Calculated properties

When Si on Ga's site in zinc-blende GaAs in F-43m is calculated with DD-RSH-CAM, the distance from the Si atom to its nearest neighbour, As (charge +1) is 2.39 Å and the displacement of the Si atom from the lattice site (charge +1) is 0.00 Å.

When the reaction N-H* + BCl3 → N-BCl2* + HCl on amorphous Si2N2O surface terminated with 1.7 NH2, 3.4 OH and 3.4 NH groups per nm² (1.18 nm² supercell) is calculated with HSE06-D3(BJ)//r2SCAN+rVV10 (remark: not checked against measurements; its edge-sharing tetrahedra may be unusually reactive; one patch of a glass that a learned potential made; the adsorbed by-product has given its proton to another atom; the slab has a lower form), the reaction energy (from the separated reactants to the adsorbed products) is -1.17 eV and the desorption energy of the gaseous product is 0.67 eV.

When the gas-phase dissociative electron attachment e⁻ + AlMe2(OSiH3) → AlMe2 + SiH3O⁻ is calculated with r2SCAN-D4//ωB97X-D3(BJ) (remark: not checked against measurements), the thermochemical threshold energy at 0 K is 2.56 eV.

When a 4-layer stack of MoSi2N4 in AbBcBbA BcCaCcB CaAbAaC AbBcBbA stacking (sites lettered from the bottom, anions in capitals) is calculated with DFT-LDA (remark: not checked against measurements), the mean electrostatic potential at layer 2's atoms minus layer 1's (from the bottom) is 136.8 mV, the mean electrostatic potential at layer 3's atoms minus layer 2's (from the bottom) is 136.4 mV and the mean electrostatic potential at layer 4's atoms minus layer 3's (from the bottom) is 131.2 mV.

When fcc Ir(511) with a flat, clean surface (primitive surface cell) is calculated with PBEsol + spin-orbit coupling + Boltzmann transport (remark: the same calculation in r2SCAN missed its lab check), the diffuseness 1 - p of electron scattering (share of drift momentum lost, 0 if specular) is 0.713, the added resistivity times thickness per surface of a thick film (averaged over current directions) is 5.53 μΩ cm nm, the added resistivity times thickness per surface of a thick film (current along [01-1]) is 4.10 μΩ cm nm, the added resistivity times thickness per surface of a thick film (current along [2-5-5]) is 6.96 μΩ cm nm, the diffuseness 1 - p of electron scattering (share of drift momentum lost, 0 if specular) (before relaxation) is 0.681 and the added resistivity times thickness per surface of a thick film (if it were fully diffuse) is 7.75 μΩ cm nm.

We ran LAK with a full core hole on r2SCAN geometries on an O atom (neighbours Zn at 1.94 Å (which has 4 O), In at 2.16 Å (6 O), In at 2.17 Å (6 O), In at 2.23 Å (6 O)) in a-InGaZnO (In:Ga:Zn = 5:1:3) (pristine, quenched model 4, 1 eV broadening, energies calibrated against the measured ZnO peak) (remark: such values missed their lab check; a learned potential made the glass) and found that its onset of the O K-edge absorption (where the cross-section reaches 0.25 Mb) is 532.15 eV, its centroid of the O K-edge absorption (over 528 to 548 eV) is 538.01 eV, its peak energy of the O K-edge absorption (1st of 2 peaks) is 534.1 eV and its peak energy of the O K-edge absorption (2nd of 2 peaks) is 538.9 eV.

When a Zn atom (neighbours O at 1.94, 1.94, 1.99 and 2.27 Å; H at 1.70 Å; nearest metal In at 3.02 Å; 1.7 Å from the defect) at interstitial H (charge 0; as H on metal; nearest metals Zn at 1.7 Å, Zn at 2.8 Å, Ga at 2.9 Å, In at 3.2 Å and In at 3.3 Å) in amorphous In-Ga-Zn oxide (In:Ga:Zn = 2:1:2) is calculated with LAK on r2SCAN geometries (remark: a learned potential made the glass; the structure isn't a minimum in HSE06; this form is never the stable one in HSE06), the net s spin on the atom (in its PAW sphere) is -0.002 electrons, the net p spin on the atom (in its PAW sphere) is 0.010 electrons and the net d spin on the atom (in its PAW sphere) is 0.091 electrons.

When a freestanding 0.67-nm-thick (110)-oriented thin film of cubic W in Im-3m (3 atomic layers thick, top surface covered by an ordered chlorine overlayer at 7 atoms nm⁻²) is calculated with r2SCAN meta-GGA (remark: this method missed its lab check on elements' work functions), the work function (mean of the top and bottom faces) is 4.66 eV.